Computed values

cubic K2GaNpO6 [Fm-3m, #225] / r2SCAN / first-neighbor distance r(Ga–O): 2.01 Å / first-neighbor distance r(Np–O): 2.02 Å / first-neighbor distance r(K–O): 2.85 Å
orthorhombic K2CuTaS4 [Fddd, #70] / r2SCAN+rVV10 / first-neighbor distance r(Ta–S): 2.28 Å / first-neighbor distance r(Cu–S): 2.33 Å / first-neighbor distance r(K–S): 3.35 Å
monoclinic CuSb(PO4)2 [P2_1/m, #11] / r2SCAN / first-neighbor distance r(P–O): 1.50 Å / first-neighbor distance r(Cu–O): 1.88 Å / first-neighbor distance r(Sb–O): 2.07 Å
triclinic C13H10N2O6S [P-1, #2] / r2SCAN+rVV10 / first-neighbor distance r(O–S): 1.44 Å
cubic Er2(CO3)3 [I2_13, #199] / r2SCAN / first-neighbor distance r(C–O): 1.27 Å / first-neighbor distance r(Er–O): 2.31 Å
V6MnAl [Amm2] / r2SCAN / smallest vanadium–vanadium separation d_min: 2.50 Å / first-neighbor distance r(V–Mn): 2.55 Å / first-neighbor distance r(V–Al): 2.59 Å
orthorhombic Hg2Zn2O2(SO4)2·H2O [Pbcm, #57] / r2SCAN / first-neighbor distance r(H–O): 0.99 Å / first-neighbor distance r(S–O): 1.47 Å / first-neighbor distance r(Hg–O): 2.03 Å / first-neighbor distance r(Zn–O): 2.04 Å
monoclinic Sc5SnTe5 [C2/m, #12] / r2SCAN+rVV10 / first-neighbor distance r(Sc–Sn): 2.87 Å / first-neighbor distance r(Sc–Te): 2.88 Å
tetragonal CeCu4Al8 [I4/mmm, #139] / r2SCAN / first-neighbor distance r(Cu–Al): 2.56 Å / smallest copper–copper separation d_min: 2.56 Å / smallest aluminum–aluminum separation d_min: 2.67 Å / first-neighbor distance r(Ce–Al): 3.07 Å
rhombohedral Sc4IrCu3 [R-3m, #166] / r2SCAN / first-neighbor distance r(Sc–Cu): 2.77 Å / first-neighbor distance r(Sc–Ir): 2.77 Å
Sr10CuFe4O20 [I4/m] / r2SCAN+U / first-neighbor distance r(Fe–O): 1.86 Å / first-neighbor distance r(Cu–O): 1.92 Å / first-neighbor distance r(Sr–O): 2.48 Å
monoclinic Cr3(P2O7)2 [P2_1/c, #14] / r2SCAN+U / first-neighbor distance r(P–O): 1.49 Å / first-neighbor distance r(Cr–O): 1.95 Å